Simulation summary

Crystal, Space group, Case, Functional, Remark, Result
α-quartz silica, -, "pair made of the hydrogen interstitial and fluorine replacing oxygen (H_i–F_O), net spin 1 μB at charge +1 and 0 μB at charge 0", DD-r2SCAN, one charge is never the lowest (negative U); such values missed their lab check, "vertical luminescence energy for conduction-band electron capture, initial defect charge +1 3.21 eV; E_abs for electron photoemission to the conduction band from q = 0 (vertical) 10.13 eV; vertical emission energy for radiative hole capture at charge state 0 0.45 eV; E_opt (vertical), hole photoionization to the valence band from charge +1 7.37 eV"
C-type yttrium oxide, -, "yttrium vacancy (V_Y), on the Y site with 6 O neighbours at a mean 2.28 Å, net spin 0 μB at charge -1 and 1 μB at charge -2, in a metastable form at charge -1", HSE, one charge is never the lowest (negative U); a lower electronic state was found; one charge would lose its carrier to a band; such energies were too low in their lab check, "vertical luminescence energy for conduction-band electron capture, initial defect charge -1 4.88 eV"
4H-silicon carbide, -, "ruthenium interstitial (Ru_i), net spin 1 μB at charge -1 and 0 μB at charge -2", HSE, such energies were too low in their lab check, "vertical luminescence energy for conduction-band electron capture, initial defect charge -1 0.11 eV; E_abs for electron photoemission to the conduction band from q = -2 (vertical) 1.20 eV; vertical emission energy for radiative hole capture at charge state -2 1.94 eV; E_opt (vertical), hole photoionization to the valence band from charge -1 3.03 eV"
alpha-alumina, "R-3c, no. 167", "tantalum interstitial (Ta_i), net spin 1 μB at charge +2 and 2 μB at charge +1", HSE, one charge is never the lowest (negative U); such energies were too low in their lab check, "vertical luminescence energy for conduction-band electron capture, initial defect charge +2 1.80 eV; E_abs for electron photoemission to the conduction band from q = +1 (vertical) 3.99 eV; vertical emission energy for radiative hole capture at charge state +1 4.12 eV; E_opt (vertical), hole photoionization to the valence band from charge +2 6.32 eV"
disilicon dinitride oxide (Si2N2O), "Cmc2_1, no. 36", "cobalt replacing silicon (Co_Si), net spin 4 μB at charge -1 and 3 μB at charge -2", r²SCAN, such energies were too low in their lab check, "vertical luminescence energy for conduction-band electron capture, initial defect charge -1 1.76 eV; E_abs for electron photoemission to the conduction band from q = -2 (vertical) 3.13 eV; vertical emission energy for radiative hole capture at charge state -2 2.50 eV; E_opt (vertical), hole photoionization to the valence band from charge -1 3.87 eV"
zinc-blende gallium arsenide, -, "pair made of an arsenic vacancy and zinc replacing gallium (V_As–Zn_Ga), net spin 0 μB at charge +2 and 1 μB at charge +1", HSE, one charge is never the lowest (negative U); such energies were too low in their lab check, "vertical luminescence energy for conduction-band electron capture, initial defect charge +2 0.46 eV; E_opt (vertical), hole photoionization to the valence band from charge +2 0.89 eV"
baddeleyite-type hafnium oxide, -, "pair made of the copper interstitial and scandium replacing hafnium (Cu_i–Sc_Hf), net spin 0 μB at charge 0 and 1 μB at charge -1, in a metastable form at charge 0", HSE, one charge is never the lowest (negative U); the host also self-traps holes; such energies were too low in their lab check, vertical emission energy for radiative hole capture at charge state -1 3.91 eV
carbon (C), "Fd-3m, no. 227", "oxygen–vacancy pair (V_C–O_C), net spin 2 μB at charge 0 and 3 μB at charge -1", r²SCAN, a lower electronic state was found; the spin is unsure; such energies were too low in their lab check, "vertical luminescence energy for conduction-band electron capture, initial defect charge 0 0.81 eV; E_abs for electron photoemission to the conduction band from q = -1 (vertical) 2.43 eV; vertical emission energy for radiative hole capture at charge state -1 1.92 eV; E_opt (vertical), hole photoionization to the valence band from charge 0 3.55 eV"
diamond cubic Si, Fd-3m, "Zn on Si's site next to Zn on Si's site, net spin 2 μB at charge 0 and 1 μB at charge -1", HSE, the spin is unsure; such energies were too low in their lab check, "vertical luminescence energy for conduction-band electron capture, initial defect charge 0 0.79 eV; E_abs for electron photoemission to the conduction band from q = -1 (vertical) 0.90 eV; vertical emission energy for radiative hole capture at charge state -1 0.24 eV; E_opt (vertical), hole photoionization to the valence band from charge 0 0.35 eV"
diamond-cubic germanium, "Fd-3m, no. 227", "pair made of the oxygen interstitial and a vacancy (O_i–V_Ge), net spin 0 μB at charge 0 and 1 μB at charge -1", HSE, such energies were too low in their lab check, "vertical luminescence energy for conduction-band electron capture, initial defect charge 0 0.35 eV; E_abs for electron photoemission to the conduction band from q = -1 (vertical) 0.57 eV; vertical emission energy for radiative hole capture at charge state -1 0.22 eV; E_opt (vertical), hole photoionization to the valence band from charge 0 0.44 eV"
rhombohedral lanthanum aluminate, "R-3c, no. 167", "nickel replacing aluminum (Ni_Al), net spin 0 μB at charge +1 and 1 μB at charge 0", r²SCAN, such energies were too low in their lab check, "vertical luminescence energy for conduction-band electron capture, initial defect charge +1 2.28 eV; E_abs for electron photoemission to the conduction band from q = 0 (vertical) 4.25 eV; vertical emission energy for radiative hole capture at charge state 0 0.14 eV; E_opt (vertical), hole photoionization to the valence band from charge +1 2.11 eV"
monoclinic gallium oxide, -, "pair made of the hydrogen interstitial and a gallium vacancy (H_i–V_Ga), on the Ga site with 4 O neighbours at a mean 1.84 Å, net spin 1 μB at charge -1 and 0 μB at charge -2, in a metastable form at charge -2", DD-r2SCAN, such values missed their lab check, "vertical luminescence energy for conduction-band electron capture, initial defect charge -1 1.09 eV; E_abs for electron photoemission to the conduction band from q = -2 (vertical) 3.80 eV"
A-type lanthanum oxide, -, "nickel replacing lanthanum (Ni_La), net spin 2 μB at charge -1 and 1 μB at charge -2, in a metastable form at charge -2", r²SCAN, it has rearranged away from the named sites; the host also self-traps holes; such energies were too low in their lab check, "vertical emission energy for radiative hole capture at charge state -2 1.55 eV; E_opt (vertical), hole photoionization to the valence band from charge -1 4.20 eV"
rutile (titanium dioxide), -, "ruthenium replacing titanium (Ru_Ti), net spin 2 μB at charge +2 and 3 μB at charge +1", DD-r2SCAN, depends on the cell's size; such values missed their lab check, "vertical luminescence energy for conduction-band electron capture, initial defect charge +2 2.10 eV"
zinc-blende indium phosphide, "F-43m, no. 216", "indium-on-phosphorus antisite defect (In_P), net spin 2 μB at charge +2 and 3 μB at charge +1", HISS, the spin is unsure; such values missed their lab check, "vertical luminescence energy for conduction-band electron capture, initial defect charge +2 0.84 eV; E_opt (vertical), hole photoionization to the valence band from charge +2 0.89 eV"
BN, #216, "copper at the boron position, μ_tot(q = +1) = 3 μB, μ_tot(q = 0) = 2 μB", HSE, such energies were too low in their lab check, "vertical luminescence energy for conduction-band electron capture, initial defect charge +1 4.71 eV; E_abs for electron photoemission to the conduction band from q = 0 (vertical) 5.47 eV; vertical emission energy for radiative hole capture at charge state 0 0.32 eV; E_opt (vertical), hole photoionization to the valence band from charge +1 1.08 eV"
zinc-blende ZnS, -, "silver replacing zinc (Ag_Zn), net spin 2 μB at charge +1 and 1 μB at charge 0", HSE, such energies were too low in their lab check, "vertical luminescence energy for conduction-band electron capture, initial defect charge +1 3.16 eV; E_opt (vertical), hole photoionization to the valence band from charge +1 0.21 eV"
β-silicon nitride, -, "pair made of hafnium replacing silicon and germanium replacing silicon (Hf_Si–Ge_Si), net spin 1 μB at charge -1 and 0 μB at charge -2, in a metastable form at charge -1", r²SCAN, it has rearranged away from the named sites; one charge is never the lowest (negative U); such energies were too low in their lab check, "vertical luminescence energy for conduction-band electron capture, initial defect charge -1 1.42 eV; E_abs for electron photoemission to the conduction band from q = -2 (vertical) 4.01 eV; vertical emission energy for radiative hole capture at charge state -2 0.98 eV; E_opt (vertical), hole photoionization to the valence band from charge -1 3.57 eV"
zinc-blende Si0.5Ge0.5, "F-43m, no. 216", "copper interstitial (Cu_i), an ordered alloy, net spin 0 μB at charge +1 and 1 μB at charge 0", DD-r2SCAN, such values missed their lab check, "vertical luminescence energy for conduction-band electron capture, initial defect charge +1 0.27 eV; E_abs for electron photoemission to the conduction band from q = 0 (vertical) 0.30 eV; vertical emission energy for radiative hole capture at charge state 0 0.80 eV; E_opt (vertical), hole photoionization to the valence band from charge +1 0.83 eV"
zinc-blende CdTe, F-43m, "Zr on Cd's site, net spin 0 μB at charge +2 and 1 μB at charge +1", DD-r2SCAN, such values missed their lab check, "vertical luminescence energy for conduction-band electron capture, initial defect charge +2 0.59 eV; E_abs for electron photoemission to the conduction band from q = +1 (vertical) 1.10 eV; vertical emission energy for radiative hole capture at charge state +1 0.70 eV; E_opt (vertical), hole photoionization to the valence band from charge +2 1.21 eV"
tetragonal germanium dioxide, -, "zinc replacing germanium (Zn_Ge), net spin 1 μB at charge -1 and 0 μB at charge -2", r²SCAN, such energies were too low in their lab check, "vertical luminescence energy for conduction-band electron capture, initial defect charge -1 1.25 eV; E_abs for electron photoemission to the conduction band from q = -2 (vertical) 2.44 eV; vertical emission energy for radiative hole capture at charge state -2 0.07 eV; E_opt (vertical), hole photoionization to the valence band from charge -1 1.25 eV"
zircon-type hafnium silicate, -, "scandium replacing hafnium (Sc_Hf), net spin 2 μB at charge +1 and 1 μB at charge 0", HISS, the same atoms are lower as another defect; such values missed their lab check, "vertical luminescence energy for conduction-band electron capture, initial defect charge +1 6.00 eV; E_opt (vertical), hole photoionization to the valence band from charge +1 2.21 eV"
tetragonal strontium titanate, -, "nickel replacing titanium (Ni_Ti), net spin 1 μB at charge -1 and 2 μB at charge -2", HISS, one charge is never the lowest (negative U); a lower electronic state was found; depends on the cell's size; may include a distortion of the host itself; such values missed their lab check, "vertical luminescence energy for conduction-band electron capture, initial defect charge -1 1.55 eV; E_opt (vertical), hole photoionization to the valence band from charge -1 2.50 eV"
bixbyite In2O3, Ia-3, "Ir on In's site, on the In site with 6 O neighbours at a mean 2.18 Å, net spin 2 μB at charge +2 and 1 μB at charge +1", DD-r2SCAN, the host also self-traps holes; such values missed their lab check, "vertical emission energy for radiative hole capture at charge state +1 0.82 eV; E_opt (vertical), hole photoionization to the valence band from charge +2 2.44 eV"